First-principles data

chalcopyrite silver gallium sulfide (space group I-42d, tetragonal) by r2SCAN+SOC => valence spin splitting 2 meV, valence spin splitting coefficient α 0.07 eV Å, conduction spin splitting 0.00 meV
LaIrGe (space group Pnma, orthorhombic) by r2SCAN => reflectance (450 nm) 46 %, reflectance (550 nm) 45 %, reflectance (633 nm) 46 %, reflectance (650 nm) 47 %
Y4Ga2Te (space group I-42d, tetragonal) by r2SCAN => states at the Fermi level per eV per atom of its element (Y 4d) 0.27, states at the Fermi level per eV per atom of its element (Ga 4s) 0.002, states at the Fermi level per eV per atom of its element (Ga 4p) 0.038, states at the Fermi level per eV per atom of its element (Te 5s) 0.002, states at the Fermi level per eV per atom of its element (Te 5p) 0.014
Ba6AuZn5 (space group Cmmm, orthorhombic) by r2SCAN => colour CIELAB (L*) 79, colour CIELAB (a*) -5, colour CIELAB (b*) -6, colour CIELAB (C*) 8
Y2Pd6Sb3 (space group P-62m) by r2SCAN => electrons per atom (filled shells, Sb 5p) 3.5, band centre from the Fermi level (filled shells, Sb 5p) -4.09 eV
Pb6SeS5 (space group C2/m, monoclinic) by r2SCAN+rVV10 => electrons per atom (filled shells, Pb 6s) 1.9, band centre from the valence band top (filled shells, Pb 6s) -7.48 eV, electrons per atom (filled shells, Pb 6p) 1.5, electrons per atom (filled shells, Se 4p) 4.6, band centre from the valence band top (filled shells, Se 4p) -2.57 eV, electrons per atom (filled shells, S 3p) 4.7
Hf2AlC MAX phase (space group P63/mmc) by r2SCAN => bulk modulus 145 GPa
C6H12CaO12S2 (space group P-1, triclinic) by r2SCAN+rVV10 => formation energy -1.03 eV/atom
ZrRh6Si4 (space group P-6m2, hexagonal) by r2SCAN => states at the Fermi level per eV per atom of its element (Zr 4d) 0.57, states at the Fermi level per eV per atom of its element (Rh 4d) 0.37, states at the Fermi level per eV per atom of its element (Si 3p) 0.14
Sm-type dysprosium by r2SCAN => interband ε2 (3 eV) 12, interband ε2 (5 eV) 3.5
Al(SeO3)2·2H2O (space group P2_1/c, monoclinic) by HSE06 => sizes of the largest moments within atomic spheres (O) 0.19 μB
HgFe2Br6Cl2 (space group P-3, trigonal) by HSE06 => calculated band gap 2.53 eV
InTiSe2 (space group R3m, rhombohedral) by r2SCAN => mean Bader basin volume (In) 28.7 Å³, mean Bader basin volume (Ti) 9.8 Å³, mean Bader basin volume (Se) 27.6 Å³
CaMg2Au4 (space group Immm, orthorhombic) by r2SCAN => width of hyperbolic range 0.00 eV, mean interband ε2 from 800 to 2500 nm 43
ZnMn3O7 (space group R-3) by r2SCAN+U => effective density of valence states at 300 K 5.8e+20 per cm³, distance to the next valence band of its spin 0.00 eV, distance to the valence top of the other spin 0.30 eV
Ca3Au4Ga4 (space group Immm) by r2SCAN => mean Bader basin volume (Ca) 13.8 Å³, mean Bader basin volume (Au) 29.0 Å³, mean Bader basin volume (Ga) 17.4 Å³